1. hexagonal CrIr2(10-10) (space group P-62m), 18.5 Å thick: PET-OMat-S (machine-learned potential) surface energy γ 2.57 J/m²
2. rock-salt BaO, Cs_Ba, substitution level 1/27: r2SCAN net spin magnetisation per cell 0.964 μB, largest atomic spin magnetic moment 0.166 μB
3. InTaO4 (space group C2/m), W substituting for Ta, 1 in 6: AM05 net spin magnetisation per cell 1 μB, largest atomic spin magnetic moment 0.666 μB
4. NiGeO3 (space group R-3), (0001) surface, 4.5 Å film: HSE06 surface energy γ 0.78 J/m²
5. Hf4MoWSi4 (space group P4/m): PET-OMat-S (machine-learned potential) GH 117.1 GPa, E_Hill 286.6 GPa, max. Γ phonon freq. (computed cell) 455.2 cm⁻¹, enthalpy of mixing ΔH_mix from the P4/mbm end members Hf2WSi2 and Hf2MoSi2 -0.481 meV per atom, Voigt-Reuss-Hill Poisson ratio ν_VRH 0.223, polycrystalline longitudinal sound velocity 5.471 km/s
6. triclinic In4Ga4As3Sb5 (space group P1), Se_As (site 2 of 2), substitution level 1/6: HSE06 (remark: doubtful) ΔE_sub 0.34 eV
7. tetragonal La4AsTe7 (space group P-4m2), Te_i×, 24-atom supercell, elemental reference states: PBEsol ΔEf 3.57 eV
8. Sr6Y3CdAg5 (space group Cmmm), close pair: r2SCAN near-Fermi-level density of states (DOS, window half-width ≈ 0.4 eV) 0.874 states/eV per atom
9. Co2Au10In3Sn (space group Cm): PBEsol near-Fermi-level density of states (DOS, window half-width ≈ 0.4 eV) 0.609 states/eV per atom, spin polarization near the Fermi level -42.43 %, largest atomic spin magnetic moment 1.371 μB
10. orthorhombic KCO2H(100) (space group Cmcm), 11.7 Å thick: HSE06 ionisation energy 7.93 eV
11. monoclinic SrY2Te4 (space group P2/m), V_Y× (site 1 of 2), 28-atom supercell, elemental reference states: PBEsol ΔEf 5.93 eV
12. orthorhombic Zr2Ni2GeSb (space group Fdd2), Hf_Zr, substitution level 1/8: BEEF-vdW near-Fermi-level density of states (DOS, window half-width ≈ 0.4 eV) 0.409 states/eV per atom
13. Zr6AuSn2 (space group P31m), neutral Sn-on-Zr antisite (4-fold site), 27-atom cell, from the pure elements: HSE06 (remark: doubtful: it includes the strain energy of another functional's geometry) ΔEf 0.15 eV
14. tetragonal TiAu3Zn2(110) (space group P4/mmm), 8.6 Å thick: r2SCAN near-Fermi-level density of states (DOS, window half-width ≈ 0.2 eV) 0.473 states/eV per atom, largest atomic spin magnetic moment 1.251 μB
15. monoclinic Pd7AuAl8 (space group Cm): BEEF-vdW average volume per atom 16.1 A^3/atom
16. tetragonal Ti4PdS8(110) (space group I-4m2), 9.9 Å thick: HSE06 (remark: doubtful: it includes the strain energy of another functional's geometry) surface energy γ 0.32 J/m²
17. Ca3Cu2O5 (space group Immm): PBEsol near-Fermi-level density of states (DOS, window half-width ≈ 0.2 eV) 0.228 states/eV per atom, GH 68.95 GPa, E_Hill 175.2 GPa, Voigt-Reuss-Hill Poisson ratio ν_VRH 0.270, polycrystalline longitudinal sound velocity 6.928 km/s, shear sound speed (polycrystalline) 3.888 km/s
18. orthorhombic Ta4Pd(001) (space group Fmmm), 11.1 Å thick: rev-vdW-DF2 (remark: doubtful: it includes the strain energy of another functional's geometry) surface energy γ 2.66 J/m²
19. orthorhombic SmCoGe (space group Pnma): r2SCAN (remark: doubtful) near-Fermi-level density of states (DOS, window half-width ≈ 0.4 eV) 1.202 states/eV per atom, spin polarization near the Fermi level 50.33 %, largest atomic spin magnetic moment 5.287 μB
20. orthorhombic Ag2HgSiS4 (space group Pmn21): r²SCAN+rVV10 (remark: doubtful: it includes the strain energy of another functional's geometry) ΔHf -0.45 eV atom⁻¹
21. orthorhombic Sc6Ru5Fe (space group Immm), Fe_Ru× (site 3 of 3), supercell size: 24 atoms: HSE06 near-Fermi-level density of states (DOS, window half-width ≈ 0.4 eV) 0.407 states/eV per atom, spin polarization near the Fermi level -11.39 %, net spin magnetisation per cell 7.488 μB, largest atomic spin magnetic moment 3.092 μB
22. orthorhombic Co6Ga5Ge (space group Cmmm), V_Co× (next to 6 Co, 6 Ga and 2 Ge), 36-atom supercell, elemental reference states: r2SCAN ΔEf 0.16 eV
23. rhombohedral Sc2Co3Al (space group R-3m), B_i×, supercell size: 24 atoms: PBEsol near-Fermi-level density of states (DOS, window half-width ≈ 0.4 eV) 0.938 states/eV per atom
24. BaH4P2O8 (space group Pccn), neutral H vacancy (site 2 of 2), 60-atom cell: PBEsol (remark: doubtful: the cell isn't fully relaxed) computed maximum gap around the Fermi energy 5.202 eV, computed highest occupied to lowest unoccupied eigenvalue gap 0.415 eV